| compound | space group | system | functional | result |
|---|---|---|---|---|
| As1 Ba1 Cd1 I1 | P-3m1 | carriers: electrons | PBEsol, with the gap widened to HSE06's | ion-clamped dielectric constant (E_g increased to the HSE06 value) 7.6; static dielectric constant ε_0 with a scissor correction to the HSE06 gap 12.7 |
| CsCl-type ZrRu | - | - | GGA-PBEsol | intrinsic (phonon-limited) resistivity along the easy transport direction at 300 K 6.26 μΩ-cm; ratio of the resistivity along the least conductive direction to that along the most conductive 1.00; ρ_ph(77 K) from Ziman's resistivity formula 0.78 μΩ-cm; temperature coefficient of the phonon-limited resistivity at 300 K 0.37 % per K; electron mean free time in the Drude model at 300 K 32.0 fs; ħω_p (PBEsol) 4.94 eV |
| C3 Hf1 Nb2 | P-3m1 | wavelength: 633, thickness: 10 | GGA-PBEsol | CIELAB b* -3; chroma C* 7; solar absorptivity of a planar surface 46 %; daylight transmittance at a film thickness of 10 nm 46 %; hyperbolic bandwidth 0.00 eV; variation of reflectance R with polarisation at 633 nm 2 points |
| H3 V2 Zr1 | C2 | - | r²SCAN | E_f -0.4 eV atom⁻¹ |
| AlICl4 | C2/c | - | r²SCAN | E_f -1.2 eV atom⁻¹ |
| InGeS3 | R-3 | - | r²SCAN+rVV10 | maximum eigenvalue of the hole effective-mass tensor 1.01 m₀; energy separation between the highest and second-highest valence bands at the VBM k-point 0.86 eV; minimum CB to CB+1 separation ΔE_min around the CBM 1.10 eV; minimum energy spacing between the highest and second-highest valence bands near the band edge 0.66 eV; absolute CBM offset between spin channels 0.00 eV; absolute VBM offset between spin channels 0.00 eV |
| Nb1 Ni1 Tl1 | F-43m | - | r²SCAN | calculated VBM–CBM gap 0.3 eV |
| Ba1 Be2 O8 P2 | P-3 | - | r²SCAN | E_f -2.9 eV atom⁻¹ |
| H1 Nb1 P2 | P63/mmc | - | r²SCAN+rVV10 | E_f -0.5 eV atom⁻¹ |
| Cu1 K7 Sb1 Sr1 | P3m1 | - | r²SCAN | E_f -0.2 eV atom⁻¹ |
| Cl4 Ga1 In1 | Pnna | - | r²SCAN+rVV10 | total magnetic moment per atom 0.0 μB per atom |
| Br1 I1 Pd1 | P21/c | - | HSE06+D3 | calculated smallest direct gap 2.03 eV; mass density 6.14 g/cm3; E_compound − E_competing phases -15 meV/atom |